crystal; space group; system; functional; shortest P-Ti distance [Å]; shortest P-Si distance [Å]
TiSi2; Fddd; P interstitial (P_i), another low-energy configuration, substitutional P on the Si sublattice with the ejected Si left off-lattice, P with 5 Ti and 6 Si neighbors and 0.00 Å from the closest Si site of the perfect crystal; r2SCAN meta-GGA; 2.51; 2.53